Y6AlGaN2 in Fm-3m by HSE06 (remark: without LO-TO splitting) → highest phonon wavenumber at q = 0 (without LO–TO splitting) 440 cm⁻¹
Ba4SSe3 in Pmmm by PET-MAD-S 1.6 (machine-learned potential) → G_Hill 25.29 GPa, VRH Young's modulus 62.83 GPa, Voigt-Reuss-Hill Poisson ratio ν_VRH 0.242, vL (polycrystal) 3.950 km/s, polycrystalline transverse sound velocity 2.304 km/s, Debye temperature ΘD from the average sound velocity 231.2 K
KCuI2 in I-42d, tetragonal by LDA → computed bandgap 1.30 eV
1T-MnSe2 in P-3m1, +1.5% biaxial strain in the (0001) plane by rVV10 → total magnetic moment per atom 0.99 μB per atom; vs measured: MnSe2 (P-3m1): saturation moment per atom = 1.3 μB (monolayer, film, approximate, MBE-grown on GaSe-seeded GaAs)
wurtzite cadmium oxide by r²SCAN (remark: doubtful) → mean phonon thermal conductivity κph at a temperature of 300 K 15.00 W/(m·K), κph(300 K) perpendicular to the c axis 12.60 W/(m·K), κL,c(300 K) 19.79 W/(m·K), mean phonon thermal conductivity κph at 300 K, excluding phonon-isotope scattering 15.51 W/(m·K)
MoCo2B2 in I4/mmm by LDA (VWN) → near-Fermi-level density of states (DOS, window half-width ≈ 0.2 eV) 0.662 states/eV per atom
CuZn2GaTe4 in I-42m, tetragonal, +0.8% (100) biaxial strain by optB88-vdW → computed smallest direct gap 0.427 eV
Al3BAs3Sb in P3m1, trigonal, in the Al3BP3Sb lattice by OFR2 → near-Fermi-level density of states (DOS, window half-width ≈ 0.2 eV) 0.124 states/eV per atom
AlPtNiZn in I-4m2 by PET-OMat-S (machine-learned potential) → compression modulus 169 GPa
Nb5Ru3 in P4/mmm, tetragonal by MACE-MPA-0 (machine-learned potential) (remark: without LO-TO splitting) → highest phonon wavenumber at q = 0 (without LO–TO splitting) 232 cm⁻¹
Hf2Nb2CN3 in P-3m1 by GGA-PBEsol (remark: without LO-TO splitting) → highest phonon wavenumber at q = 0 (without LO–TO splitting) 715 cm⁻¹
Pb2AlNbO6 in Pmm2, orthorhombic by GGA-PBEsol (remark: doubtful) → electron effective mass m* 1.21 m_e
Mn3Mg2STe4 in R3m by HSE06 (remark: not the ground state) → total magnetic moment per atom 1.50 μB per atom
TiW2Ru in Immm, orthorhombic by optB88-vdW → V/N 15.4 Å3/atom
CsRbGeBr4 in I4mm, tetragonal, ε_biax = +2% in the (110) plane, all other strains zero by MACE-MPA-0+D3(BJ) (machine-learned potential) → energy relative to the unstrained structure 3.211 meV atom⁻¹, ⟨σ∥⟩ (tension positive) 0.621 GPa
RaS2 in C2/c by HSE06 → computed smallest direct gap 2.866 eV
carbon subsulfide in Cmce, orthorhombic by HSE06+D3 → V/N 23.4 Å3/atom
niobium diboride in I4_1/amd, tetragonal by GGA-PBEsol → electron-phonon resistivity at 300 K 8.4 micro-ohm cm; vs measured: NbB2 (hexagonal, P6/mmm): resistivity = 32 μΩ cm
NbW2Mo9 in Immm, +1.5% biaxial strain in the (010) plane, other dimensions held by GGA-PBEsol → lowest zone-center optical phonon frequency (negative if imaginary) 131.0 cm⁻¹
HfZrS4 in P-3m1, trigonal, ε_biax = +2.25% in the (0001) plane, all other strains zero by B3PW91 → computed bandgap 2.21 eV
CdHgSeTe in Pm, monoclinic by r²SCAN → Se–neighbour distance averaged over the 4 closest atoms 2.697 Å
Rb2CaPbO4 in P2/m, monoclinic by r²SCAN → Rb–neighbour distance averaged over the 6 closest atoms 2.876 Å
Sc3Cu3SiGe2 in P-62m, hexagonal by PET-OMat-S (machine-learned potential) → elastic tensor component C44 90.38 GPa, Voigt-Reuss-Hill Poisson ratio ν_VRH 0.234, vL (polycrystal) 5.922 km/s, polycrystalline transverse sound velocity 3.490 km/s, Debye temperature ΘD from the average sound velocity 456.2 K
Cs4Cu4Te3Se in Cm, monoclinic, under uniaxial strain of -1.5% in the [100] direction by GW (G0W0@PBEsol) → computed bandgap 2.45 eV
Au2CdSiTe4 in I-4, tetragonal, in the Au2ZnSiTe4 lattice by r²SCAN (remark: without LO-TO splitting) → highest phonon wavenumber at q = 0 (without LO–TO splitting) 341 cm⁻¹
RuRh3 in P-6m2, hexagonal by SevenNet-0 (machine-learned potential) → compression modulus 256 GPa
La2InSi2 in Immm, orthorhombic by r2SCAN+rVV10 → V/N 25.0 Å3/atom
Mg4SnSiO8 in F-43m by rigid-ion Morse (force field) → V/N 10.8 Å3/atom
Na2PbCdCl6 in R3, rhombohedral, +1.5% strain along the [1-100] axis, no transverse cell relaxation by vdW-DF-cx → computed bandgap 3.36 eV
Zn2SnGeP4 in I-4, tetragonal, in the Cd2SnGeP4 lattice by MS-B86bl → computed bandgap 0.70 eV
BaAu2O4 in I4_1/a, tetragonal, +2.4% strain along the [001] axis, no transverse cell relaxation by PET-OMAD-S+D3(BJ) (machine-learned potential) → energy relative to the unstrained structure 6.090 meV atom⁻¹, uniaxial stress σ (positive in tension) 5.471 GPa
B5N4As in Imm2 by GGA-PBEsol → near-Fermi-level density of states (DOS, window half-width ≈ 0.2 eV) 0.048 states/eV per atom